Simulation summary

MgHgNiF6 (P-31c) by r2SCAN+U -> minimum Mg–F interatomic distance 1.98 Å, minimum Ni–F interatomic distance 2.00 Å, minimum Hg–F interatomic distance 2.32 Å
Lu2TiO5 (C2/c) by DFT (r2SCAN) -> m*_DOS (electrons) 7.4 mₑ, effective conduction band density of states (300 K) 5.1e+20 cm⁻³, energy difference between the first and second conduction bands 0.07 eV, hole effective mass m_p* 3.5 mₑ, valence-band density-of-states effective mass 5.5 mₑ, 300 K effective density of valence-band states N_V 3.3e+20 cm⁻³
Mg3Pt3Zn2 (Immm) by DFT (r2SCAN) -> bulk modulus 127 GPa
EuPtGe (P2_13) by DFT (r2SCAN) -> bulk modulus 84 GPa
ZrSnSeS3 (Pmn2_1) by r2SCAN+rVV10 -> mean Bader effective charge Q_B of Zr 2.20 e, mean Bader effective charge Q_B of Sn 1.58 e, mean Bader effective charge Q_B of Se -0.74 e, mean Bader effective charge Q_B of S -1.01 e
UAuSb2 (P4/nmm) by DFT (r2SCAN) (remark: One compound that might be among its lowest competing phases, UAu6 (structure by analogy, space group C2/c, with 14 atoms in its primitive cell), went uncalculated, so the energy above the hull may be too low) -> energy above the hull (EAH) 0.0 meV atom⁻¹
Rb2K2ZnAs2 (R-3m) by hybrid DFT (HSE06) -> calculated E_g 1.4 eV
Ag3Te2S (Cmcm) by r2SCAN+rVV10 -> ρλ product along the least favorable axis 201 ×10⁻¹⁶ Ω m²
NaMnZr2F11 (C2/m) by r2SCAN+U shifted to the HSE06 gap -> direct absorption edge (α = 1 μm⁻¹) 6.03 eV, calculated E_onset − E_g 0.45 eV, direct absorption edge (α = 10 μm⁻¹) 7.18 eV, direct contribution to the absorption coefficient at 589 nm 0.00 per μm, ideal solar cell efficiency η (thickness L = 0.5 μm, direct absorption) 0.0 %
Sc2V2O7 (C2/m) by r2SCAN+U -> n(Sc 3d) per atom summed over filled states 1.1, Sc 3d-band center vs. VBM (occupied states) -4.90 eV, n(V 3d) per atom summed over filled states 3.0, V 3d-band center vs. VBM (occupied states) -4.12 eV, n(O 2p) per atom summed over filled states 4.9, O 2p-band center vs. VBM (occupied states) -4.52 eV
ZrVO4 (P2_1/c) by r2SCAN+U -> m*_DOS (electrons) 2.4 mₑ, effective conduction band density of states (300 K) 9.6e+19 cm⁻³, gap to the next-higher conduction band in the same spin channel 0.32 eV, hole effective mass m_p* 10 mₑ, valence-band density-of-states effective mass 26 mₑ, 300 K effective density of valence-band states N_V 3.4e+21 cm⁻³
CaBiRuO6 (P-31c) by DFT (r2SCAN) -> formation energy -1.6 eV per atom
BaCaSn3 (Cmce) by DFT (r2SCAN) -> Bader volume averaged over Ba sites 30.9 Å3, Bader volume averaged over Ca sites 15.7 Å3, Bader volume averaged over Sn sites 39.8 Å3
Pb3CdCl8 (C222) by r2SCAN with spin–orbit coupling -> SOC-corrected r2SCAN band gap 2.32 eV
Mn3PdAl4 (Pmmm) by DFT (r2SCAN) -> bulk modulus 108 GPa
Tb (P6_3/mmc) by DFT (r2SCAN) -> bulk modulus 39 GPa; vs observed: Tb (α, P63/mmc): bulk modulus 38.7 GPa (298 K)
LaRhCuGaSn (P4/nmm) by DFT (r2SCAN) -> mean Bader effective charge Q_B of La 1.58 e, mean Bader effective charge Q_B of Rh -1.17 e, mean Bader effective charge Q_B of Cu -0.42 e, mean Bader effective charge Q_B of Ga -0.18 e, mean Bader effective charge Q_B of Sn 0.20 e
TiNi9Ga2 (P4/mmm) by DFT (r2SCAN) -> ρλ product along the least favorable axis 24.0 ×10⁻¹⁶ Ω m², charge-current spin polarization P_j 1 %
Ba3Nb2O5S2 (I4/mmm) by DFT (r2SCAN) -> modulus of the sulfur nuclear quadrupole coupling e²Qq/h 7.73 MHz, highest S NQR frequency 3.87 MHz
Mg2Ti3O8 (P6_3mc) by DFT (r2SCAN) -> zz component of the Ti electric-field-gradient tensor in its principal axis system 4.46 ×10²¹ V/m², η of the EFG at Ti 0.20, modulus of the titanium nuclear quadrupole coupling e²Qq/h 26.6 MHz, highest Ti NQR frequency 5.68 MHz
BaAlSn (Pnma) by DFT (r2SCAN) -> ρλ product along the least favorable axis 78.3 ×10⁻¹⁶ Ω m²
YMgInSe3 (Cmcm) by r2SCAN+rVV10 -> average volume per atom 27 Å³ per atom
Sc2RuPt3Si4 (P-4m2) by DFT (r2SCAN) -> n(Sc 3d) per atom summed over filled states 1.8, mean energy of the filled scandium 3d states measured from the Fermi level -2.26 eV, n(Ru 4d) per atom summed over filled states 7.6, mean energy of the filled ruthenium 4d states measured from the Fermi level -2.73 eV, n(Pt 5d) per atom summed over filled states 8.9, mean energy of the filled platinum 5d states measured from the Fermi level -4.96 eV
Ta2CoIrSn2 (Pm) by DFT (r2SCAN) -> ratio of bulk to shear moduli (K/G) 2.16, P-wave velocity V_P 4.88 km/s, transverse sound velocity 2.61 km/s, average acoustic velocity 2.92 km/s, Debye characteristic temperature 328 K, minimum lattice contribution to the thermal conductivity 0.80 W/(m K)
Fe3Sb(PO4)6 (R3) by hybrid DFT (HSE06) -> maximum absolute site-projected moment within Fe spheres 4.09 Bohr magnetons, maximum absolute site-projected moment within O spheres 0.31 Bohr magnetons
Rb4OSe (Fddd) by r2SCAN+rVV10 -> Bader volume averaged over Rb sites 29.7 Å3, Bader volume averaged over O sites 25.7 Å3, Bader volume averaged over Se sites 50.4 Å3
KNaTl2Cl8 (I-4) by r2SCAN+rVV10 shifted to the HSE06 gap -> n(0) 1.83, ion-clamped dielectric constant 3.37, index of refraction n for 589 nm light 1.90, optical birefringence (λ → ∞) 0.050, Δn at 589 nm 0.057, Abbe no. 16
YAuSnSe3 (Pnma) by r2SCAN+rVV10 -> calculated minimum direct band gap 0.97 eV, calculated band gap including spin-orbit coupling 0.24 eV
Ba6IrN (C2/m) by r2SCAN+rVV10 -> 44 component of the elastic stiffness tensor in Voigt notation 5.7 GPa, 55 component of the elastic stiffness tensor in Voigt notation 14.8 GPa, 66 component of the elastic stiffness tensor in Voigt notation 6.6 GPa, 15 component of the elastic stiffness tensor in Voigt notation -2.3 GPa, 25 component of the elastic stiffness tensor in Voigt notation -1.0 GPa, 35 component of the elastic stiffness tensor in Voigt notation 2.0 GPa
TiNbCu2Ge4 (P4mm) by DFT (r2SCAN) -> calculated E_g 0.0 eV
YVSe2S2 (P-1) by r2SCAN+rVV10 shifted to the HSE06 gap -> calculated E_onset − E_g 0.37 eV, direct absorption edge (α = 10 μm⁻¹) 2.40 eV, direct contribution to the absorption coefficient at 589 nm 1.3 per μm, ideal solar cell efficiency η (thickness L = 0.5 μm, direct absorption) 18.3 %
PbVOBr4 (C2) by r2SCAN+U+rVV10 -> average volume per atom 25 Å³ per atom